diamond cubic silicon (Fd3̄m), substitutional platinum dopant complexed with a lithium interstitial (Pt_Si–Liᵢ), charge -1, spin 1, about Cs symmetry, nucleus: Pt with 4 Si at 2.32 to 2.35 Å and 1 Li at 2.45 Å, part of the defect and with the most spin by r2SCAN on HSE06 geometries (remark: transition-metal guests' couplings missed their lab check; the ground state is unsure; sensitive to the k-mesh; rough, as it's sensitive to the k-mesh; the orbital term is left out, and may be large; in a test radical the isotropic part was over 25% off the all-electron value) => ¹⁹⁵Pt dipolar hyperfine constant A_dip (A∥ = A_iso + 2A_dip) -108 MHz
diamond-cubic Ge (Fd-3m), Pt on Ge's site, at the measured lattice, charge +1, spin 1/2, about C3v symmetry, nucleus: Pt with 4 Ge at 2.41 Å, part of the defect and with the most spin by DD-PBE0 on HSE06 geometries (remark: transition-metal guests' couplings missed their lab check; sensitive to the k-mesh; rough, as it's sensitive to the k-mesh; the orbital term is left out, and may be large) => ¹⁹⁵Pt dipolar hyperfine constant A_dip (A∥ = A_iso + 2A_dip) 219 MHz